Within DFT (PBE), Fe₇CoN₂ in P4/mmm is found to have an average volume per atom of 10.8 Å³/atom.